First-principles data

r²SCAN+rVV10 gives the reaction [C2H3O2]* + Ru(acac)3 → acac* + [C2H3O2]Ru(acac)2 (Ru(acac)3 = tris(acetylacetonato)ruthenium) at a full inhibitor layer of acetic acid (bound by AcOH + OH* → C2H3O2* + H2O; 0.7 per nm²) on amorphous SiO2 with a methylated surface, used as a model of SiOCH, having 2.8 Si-CH3 and 1.4 OH per square nanometer (supercell area of 1.45 nm²) (remark: an unconfirmed saddle; one patch of a glass that a learned potential made; the slab may have a lower form) a Bader charge of the reacting Si atom at the transition state of 3.34 e and a Bader charge of the reacting Ru atom at the transition state of 1.69 e.

r²SCAN-D4//ωB97X-D3(BJ) predicts that the gas-phase ion-pair formation e⁻ + ZrCl3(NEt2) → ZrCl3⁻ + NEt2⁺ (rearranged) + e⁻ (remark: not checked against measurements; a ground state's spin is unsure) has a thermochemical threshold energy at 0 K of 7.67 eV.

ωB97M-V//ωB97X-D3(BJ) predicts that the gas-phase dissociation NiCl2(py) → NiCl(py) + Cl (py: pyridine) (remark: not checked against measurements; an electronic state is unsure) has a bond dissociation energy at 0 K of 3.33 eV.

PBE0-D3(BJ)//ωB97X-D3(BJ) predicts that ion-pair production in the gas phase (e + SiHFBr2 → SiHBr2⁺ + F⁻ + e) (remark: not checked against measurements) has a thermochemical threshold energy at 0 K of 10.72 eV.

r²SCAN-D4//ωB97X-D3(BJ) gives the gas-phase dissociative ionization e⁻ + GaOF → GaO⁺ + F + 2 e⁻ (remark: not checked against measurements) a thermochemical threshold energy at 0 K of 14.59 eV.

HSE06 on r²SCAN geometries gives an O atom (bonded to 1 In, 1 Ga and 1 Zn; 3.82 Å from the defect) at an O vacancy (charge +2; the missing O was bonded to 1 In, 1 Ga and 2 Zn; nearest metals In at 2.2 Å, Ga at 2.4 Å, Zn at 2.4 Å, Zn at 2.5 Å and In at 3.6 Å) in a-InGaZnO4 obtained at a quenching rate of 270 K ps⁻¹ (remark: such values missed their lab check; a learned potential made the glass; the sign means little, as η is near 1) a quadrupole coupling C_Q of ¹⁷O of -4.65 MHz.

PBEsol on HSE06 geometries gives N(O)–H(i) in monoclinic hafnium dioxide (P21/c) (net charge +1, electron spin 1/2, host O site with 3 bonds to Hf averaging 2.08 Å, symmetry close to C1) (remark: this charge is never the stable one) a net spin on all the H atoms of 0.04 electrons, a net spin on all the Hf atoms of 0.01 electrons, a net spin on all the N atoms of 0.60 electrons and a net spin on all the O atoms of 0.36 electrons.

ωB97M-V//ωB97X-D3(BJ) gives the product complex of the gas-phase oxygen transfer WO2Cl2 + CO → WOCl2 + CO2 (singlet state) (remark: not checked against measurements; strong spin-orbit coupling is left out) an enthalpy at 298 K relative to the separated reactants of 77.4 kJ/mol.

optB88-vdW//r²SCAN+rVV10 gives the reaction Hf(NMe2)4 → C8H23HfN4* + H* (by C-H scission; Hf(NMe2)4 = tetrakis(dimethylamido)hafnium) at a full inhibitor layer of 1-octanethiol (bound by OctSH → C8H17S* + ½ H2; 6.1 per nm²) on bare Cu(111) surface (supercell area of 1.48 nm²) (remark: not checked against measurements; a structure isn't fully relaxed; a surface atom is drawn up, over an unknown barrier; from a constrained structure, not a true saddle; its electronic state is in doubt) a transition-state energy (relative to the separated reactants) of 3.58 eV and an activation barrier (from the adsorbed state) of 4.30 eV.

DFT (r2SCAN) predicts that Bi on Ta's site in amorphous TaN (mean over sites) (remark: not checked against measurements; a learned potential made the glass; some hops differ from the host atom's; only 2 sites gave a value; sites were chosen for an easy hop of the host's atom) has a binding energy to a neighbouring Ta vacancy (positive if they attract) of 2.39 eV.

r²SCAN-D4/SMD//B3LYP-D4 with 12 explicit outer waters predicts that the reaction [Co(C2H7NO)(H2O)4]²⁺ + C2H7NO ⇌ [Co(C2H7NO)2(H2O)2]²⁺ + 2 H2O in aqueous solution (ligand, in any protonation state: ethanolamine) (remark: the same calculation in ωB97M-V/SMD missed its lab check; the method's mean absolute error on like measurements is 1.9 log units) has a log10 of the binding constant at 25 °C of 5.3.

LAK on r²SCAN geometries gives an O atom (of a hydroxyl; neighbours Zn at 1.91 Å (which has 4 O), Ga at 1.98 Å (5 O), Zn at 2.46 Å (5 O); H at 0.995 Å; 1.0 Å from the defect) at interstitial H (charge -1; as a hydroxyl; nearest metals Zn at 2.3 Å, Zn at 2.4 Å, Ga at 2.7 Å, Zn at 2.7 Å and Ga at 2.7 Å) in amorphous In-Ga-Zn oxide (In:Ga:Zn = 2:2:1) (remark: such values missed their lab check; a learned potential made the glass; the structure isn't a minimum in HSE06; metals trap two of the electrons, and in HSE06 such forms are almost never as stable as charge +1; the sign means little, as η is near 1) a quadrupole coupling C_Q of ¹⁷O of -5.07 MHz and a field-gradient asymmetry η of 0.98.